* Ba3Zn7O10 (space group Cmc21): r²SCAN, of the electrons alone, at long wavelengths linear birefringence 0.028, RI 2.051